DFT results

According to r²SCAN+D3(BJ), ordered SnSe₀.₅S₁.₅ [P-3m1, trigonal] has a volume of 23.9 Å³ per atom.
According to PET-OMAD-S (machine-learned potential), ZnCd₃TeSe₃ [R3m, rhombohedral] has a volume of 28.0 Å³ per atom.